Simulation summary

ferroelectric orthorhombic ZrO₂ (110) on rhombohedral KHoS₂ (101̄4)
functional: r²SCAN+rVV10
work of separation: 1.16 J/m²
shortest distance across: 2.11 Å
interface dipole: 0.56 eV

monoclinic Pb₂O₃ (101̄) on cubic Na₂Se (110)
functional: r²SCAN+rVV10
work of separation: 0.74 J/m²
shortest distance across: 1.86 Å
interface dipole: 0.98 eV

TiN (001)/orthorhombic perovskite-structured LaInO₃ (001)
functional: r²SCAN+rVV10
remark: this method failed its lab check
work of separation: 1.97 J/m²
work of adhesion (at most twice the metal's surface energy): 1.97 J/m²

rhombohedral KSmS₂ (101̄4) on cubic GaSb (110)
functional: r²SCAN+rVV10
work of separation: 0.39 J/m²
shortest distance across: 2.46 Å
interface dipole: -1.19 eV

In (101)/tugarinovite-structured WO₂ (100)
functional: r²SCAN+rVV10
work of separation: 0.99 J/m²
work of adhesion (at most twice the metal's surface energy): 0.99 J/m²
contact angle: 24 degrees
spacing: 2.14 Å

marcasite-type CuSe₂ (101) on monoclinic ZrTe₃ (001)
functional: r²SCAN+rVV10
work of separation: 0.32 J/m²
shortest distance across: 3.48 Å
contact potential: 0.25 eV

Ta (110)/matlockite-structured LaOCl (001)
functional: r²SCAN+rVV10
remark: this method failed a lab check: a work of adhesion's change between two substrates
work of separation: 0.67 J/m²
work of adhesion (at most twice the metal's surface energy): 0.67 J/m²
contact angle: 140 degrees

cubic GaSb (100) on defect chalcopyrite ZnAl₂Te₄ (100)
functional: r²SCAN+rVV10
work of separation: 1.05 J/m²
shortest distance across: 2.55 Å
interface dipole: -0.63 eV

tetragonal Ta₃B₂ (100) on rhombohedral BaNiF₆ (112̄0)
functional: r²SCAN+rVV10
remark: this method failed a lab check: work of separation
work of separation: 4.42 J/m²

orthorhombic RuP₂ (010) on trigonal SnSe₂ (0001)
functional: r²SCAN+rVV10
work of separation: 0.59 J/m²
shortest distance across: 2.25 Å
interface dipole: -0.11 eV

P4/mmm TiAlN2(001) [rock salt (100)] on Fm-3m PbSe(100)
functional: r²SCAN+rVV10
remark: this method failed a lab check: work of separation
work of separation: 0.99 J/m²

CuZn (110)/Ta-ended 211 MAX-structured Ta₂AlC (0001)
functional: r²SCAN+rVV10
work of separation: 4.30 J/m²
work of adhesion (at most twice the metal's surface energy): 3.23 J/m²
contact angle: 0 degrees
spacing: 2.22 Å